DFT results

VMn5Ga4 (P4/mmm) by PBEsol → atomic volume 12.3 Å^3/atom
MoNi4 (I4/m), (100)-oriented surface, 8.5 Å thick layer by r2SCAN → mean density of states in a window of roughly ±0.2 eV centred on EF 0.975 states/eV per atom
BaZrO3 (I4/mcm) by BEEF-vdW → computed largest spacing between adjacent energy levels near the Fermi level 3.317 eV, computed occupied-unoccupied gap 3.317 eV; vs experiment: BaZrO3 (cubic perovskite, Pm-3m): band gap 5.3 eV
In3B3P5As (P3m1), Ge-on-In substitution (site 2 of 3), substituted fraction x = 1/9 by r2SCAN → substitution energy E_sub 0.51 eV